An H atom (of a hydroxyl; nearest O at 0.968 and 2.11 Å; its O has Zn at 1.96 Å (which has 4 O), In at 2.22 Å (6 O)) at interstitial H (charge -1; as a hydroxyl; nearest metals Zn at 2.4 Å, Ga at 2.9 Å, In at 2.9 Å, In at 2.9 Å and In at 3.0 Å) in amorphous mixed oxide of indium, gallium and zinc in the atomic proportions 2:1:1 was studied in r²SCAN (remark: such values missed their lab check, which had only other elements; a learned potential made the glass; it may ionize in a larger cell; metals trap two of the electrons, and in HSE06 such forms are almost never as stable as charge +1), where its C_Q(²H) equals 0.291 MHz and its EFG asymmetry parameter η equals 0.04.

Within LAK on r2SCAN geometries, an H atom (neighbours In at 1.89 Å (which has 5 O), In at 2.01 Å (4 O); nearest O at 2.58 and 2.60 Å) at an O vacancy holding two H (charge 0; as two H on metals; the missing O was bonded to 3 In and 1 Zn; nearest metals Zn at 1.9 Å, In at 2.2 Å, In at 2.2 Å, In at 2.3 Å and Zn at 3.0 Å) in amorphous InGaZnO4 (remark: such values missed their lab check, which had only other elements; a learned potential made the glass) is found to have a C_Q(²H) of 0.055 MHz and an EFG asymmetry parameter η of 0.17.

Within HSE06 on r2SCAN geometries, an H atom (neighbours Zn at 1.80 Å (which has 5 O), In at 1.90 Å (4 O); nearest O at 2.68 and 2.69 Å) at an O vacancy holding one H (charge +1; as H on metal; the missing O was bonded to 2 In and 2 Zn; nearest metals Zn at 1.8 Å, In at 2.1 Å, In at 2.5 Å, Zn at 2.6 Å and In at 3.1 Å) in amorphous In-Ga-Zn oxide (In:Ga:Zn = 3:1:2) (remark: such values missed their lab check, which had only other elements; a learned potential made the glass) is found to have a C_Q(²H) of 0.064 MHz and an EFG asymmetry parameter η of 0.08.

Within HSE06 on r2SCAN geometries, an H atom (neighbours Ga at 1.56 Å (which has 3 O); nearest O at 2.75 and 2.79 Å) at an O vacancy holding one H (charge +1; as H on metal; the missing O was bonded to 3 Ga; nearest metals Ga at 1.9 Å, Ga at 2.2 Å, Ga at 2.3 Å, Ga at 3.3 Å and Ga at 3.7 Å) in amorphous Ga2O3 (a-Ga2O3) (remark: such values missed their lab check, which had only other elements; a learned potential made the glass) is found to have a C_Q(²H) of 0.083 MHz and an EFG asymmetry parameter η of 0.07.